DFT results

According to optB88-vdW//rev-vdW-DF2, the surface reaction CH3OH_ads → CH3O_ads + H_ads on CoAl(110), Al/Co termination (remark: the same calculation in rev-vdW-DF2 missed its lab check) has a forward barrier Ea,fwd, referenced to the adsorbed reactant of 0.49 eV and a transition-state energy relative to the gas-phase reactant of -0.17 eV.

At the transition-state theory on ωB97M-V//r2SCAN+rVV10 with a CCSD(T) cluster correction level, the reaction GaCl3(g) + H* → GaCl2* + HCl(g) (exchange with a surface group; the two bonds swap partners) at a surface Si atom on Si(111)-H surface (surface supercell of 1.15 nm²) (remark: not checked against measurements) shows a log10(rate/s⁻¹) per free site from the gas at 1 Torr, 400 °C of -5.5, a log10(rate/s⁻¹) per free site from the gas at 1 Torr, 600 °C of -3.7, a log10(rate/s⁻¹) per free site from the gas at 1 Torr, 800 °C of -2.4, a log10(rate/s⁻¹) per free site from the gas at 1 Torr, 1000 °C of -1.6, a log10 of the surface reaction rate constant in s⁻¹, starting from the adsorbed state, at 400 °C of 1.6 and a log10 of the surface reaction rate constant in s⁻¹, starting from the adsorbed state, at 600 °C of 4.2.